Computed values

We ran DFT (PBEsol) on PbPd$_2$Sc$_2$ in #127 and found that its density of states within about 0.2 eV of the Fermi level is 0.573 states/eV per atom, its shear modulus (Hill average) is 36.30 GPa, its Young's modulus (Hill average) is 97.47 GPa, its elastic constant C11 is 154.3 GPa, its elastic constant C12 is 81.34 GPa and its elastic constant C13 is 78.97 GPa.
We ran PET-OMat-S (machine-learned potential) on an atomically thin sheet of indium monosulfide (remark: without LO-TO splitting) and found that its highest zone-center phonon frequency is 274 cm-1.
When PdFe$_3$N in #221 is calculated with DFT (PBEsol), the lattice constant a is 3.799 Å, the density is 8.719 g/cm³, the mean distance to the nearest neighbour is 2.057 Å, the shortest distance from Fe to its first shell of neighbours is 1.900 Å and the longest distance from Fe to its first shell of neighbours is 1.900 Å. Measurements on it find a = 3.866 Å (perovskite-like, M on 1a corner site).
We ran DFT (PBE) on Hg2SeS in P-4m2 (-2.4% biaxial strain in the (100) plane) and found that its lowest optical phonon at the zone centre (negative if imaginary) is 16.29 cm⁻¹.
We ran PBE+U on K3CrGe2O7 in C2/c and found that its largest spin moment on one atom is 2.920 μB.
When ordered Sc$_{0.5}$In$_{0.5}$N in #166 (at 6 GPa) is calculated with DFT (PBE), the lowest optical phonon at the zone centre (negative if imaginary) is 137.2 cm⁻¹, the mean electronic relative permittivity is 9.014, the long-wavelength refractive index (mean over directions) is 3.002 and the birefringence (extraordinary less ordinary index) is -0.078.
When ordered GeS$_{0.5}$Se$_{0.5}$ in #166 is calculated with PET-MAD-S 1.6 (machine-learned potential), the shear modulus (Hill average) is 35.82 GPa, the Young's modulus (Hill average) is 88.96 GPa, the elastic constant C11 is 102.9 GPa, the elastic constant C12 is 26.95 GPa, the elastic constant C13 is 42.63 GPa and the elastic constant C33 is 86.67 GPa.
When ordered Sn$_{0.75}$Si$_{0.25}$O$_2$ in #47 (+2% (010) biaxial strain, out-of-plane dimension fixed) is calculated with DFT (PBE) (remark: doubtful), the energy relative to the unstrained cell is 13.75 meV/atom.